compound	case	theory	remark	result
amorphous InGaZnO4 of low density (5.53 g/cm³)	O atom (bonded to 1 In, 1 Ga and 1 Zn; 3.12 Å from the defect) at interstitial H (charge -1; as H on metal; nearest metals In at 1.9 Å, In at 2.3 Å, Ga at 3.2 Å, In at 3.2 Å and In at 3.3 Å)	LAK on r2SCAN geometries	such values missed their lab check; a learned potential made the glass; usually not the lowest form at this charge	¹⁷O C_Q 4.33 MHz
amorphous In-Ga-O with In:Ga = 1:5	O atom (bonded to 1 In and 2 Ga; 3.44 Å from the defect) at an O vacancy holding one H (charge +1; as H on metal; the missing O was bonded to 1 In and 2 Ga; nearest metals Ga at 1.8 Å, In at 2.2 Å, Ga at 2.3 Å, Ga at 3.4 Å and Ga at 3.7 Å)	HSE06 on r2SCAN geometries	such values missed their lab check; a learned potential made the glass	¹⁷O C_Q 4.85 MHz
amorphous In-Ga-Zn oxide (In:Ga:Zn = 5:1:3)	O atom (bonded to 3 In and 1 Zn at 2.02 to 2.24 Å), defect-free, quenched sample 4	r2SCAN with semicore states	such values missed their lab check; a learned potential made the glass	¹⁷O C_Q 1.37 MHz
a-InGaZnO (In:Ga:Zn = 2:1:1)	O atom (bonded to 1 In, 1 Ga and 1 Zn; 2.66 Å from the defect) at an O vacancy holding two H (charge +2; as one H on metal and a hydroxyl; the missing O was bonded to 2 Ga and 1 Zn; nearest metals Ga at 1.8 Å, Ga at 1.9 Å, Zn at 2.1 Å, Ga at 2.5 Å and Ga at 3.7 Å)	LAK on r2SCAN geometries	such values missed their lab check; a learned potential made the glass	¹⁷O C_Q 5.09 MHz
amorphous In-Ga-Zn oxide (In:Ga:Zn = 1:1:2)	O atom (bonded to 1 In and 3 Zn; 3.74 Å from the defect) at an O vacancy holding two H (charge 0; as two H on metals; the missing O was bonded to 1 In and 3 Zn; nearest metals Zn at 1.8 Å, In at 2.1 Å, Zn at 2.1 Å, Zn at 2.6 Å and Zn at 3.5 Å)	HSE06 on r2SCAN geometries	such values missed their lab check; a learned potential made the glass	¹⁷O C_Q 2.80 MHz
a-InGaZnO (In:Ga:Zn = 10:1:1)	O atom (bonded to 4 In at 2.11 to 2.57 Å), defect-free, quenched sample 1	r2SCAN with semicore states	such values missed their lab check; a learned potential made the glass	¹⁷O C_Q 1.99 MHz
amorphous In-Ga-Zn oxide (In:Ga:Zn = 5:1:6)	O atom (bonded to 2 In, 1 Ga and 1 Zn; 3.05 Å from the defect) at an O vacancy holding one H (charge +1; as H on metal; the missing O was bonded to 1 In and 3 Zn; nearest metals Zn at 1.8 Å, In at 2.1 Å, Zn at 2.4 Å, Zn at 2.4 Å and In at 3.6 Å)	HSE06 on r2SCAN geometries	such values missed their lab check; a learned potential made the glass	¹⁷O C_Q 1.87 MHz
amorphous In-Ga-O with In:Ga = 3:1	O atom (bonded to 3 In at 2.04 to 2.12 Å), defect-free, quenched sample 3	r2SCAN with semicore states	such values missed their lab check; a learned potential made the glass	¹⁷O C_Q 4.20 MHz
amorphous In-Ga-Zn oxide (In:Ga:Zn = 1:3:2)	O atom (bonded to 1 Ga and 2 Zn; 3.27 Å from the defect) at interstitial H (charge -1; as H on metal; nearest metals Zn at 1.6 Å, In at 2.1 Å, Ga at 2.4 Å, Ga at 3.1 Å and Ga at 3.2 Å)	LAK on r2SCAN geometries	such values missed their lab check; a learned potential made the glass; usually not the lowest form at this charge; includes a lasting rearrangement of the glass	¹⁷O C_Q 4.10 MHz
In₂O₃ in the amorphous state	O atom (bonded to 4 In; 3.61 Å from the defect) at an O vacancy (charge +2; the missing O was bonded to 3 In; nearest metals In at 2.1 Å, In at 2.1 Å, In at 2.3 Å, In at 3.5 Å and In at 3.6 Å)	LAK on r2SCAN geometries	such values missed their lab check; a learned potential made the glass; includes a lasting rearrangement of the glass; the sign means little, as η is near 1	¹⁷O C_Q -2.09 MHz
amorphous In-Zn-O with In:Zn = 2:1	O atom (bonded to 4 In; 2.18 Å from the defect) at interstitial H (charge -1; as a hydroxyl; nearest metals Zn at 2.3 Å, Zn at 2.5 Å, In at 2.7 Å, In at 2.9 Å and In at 2.9 Å)	r2SCAN	such values missed their lab check; a learned potential made the glass; it may ionize in a larger cell; metals trap two of the electrons, and in HSE06 such forms are almost never as stable as charge +1; includes a lasting rearrangement of the glass	¹⁷O C_Q 2.98 MHz; asymmetry η_Q of the quadrupole coupling tensor 0.33
amorphous In-Zn-O with In:Zn = 5:1	O atom (bonded to 4 In at 2.07 to 2.20 Å), defect-free, quenched sample 1	r2SCAN with semicore states	such values missed their lab check; a learned potential made the glass	¹⁷O C_Q -2.92 MHz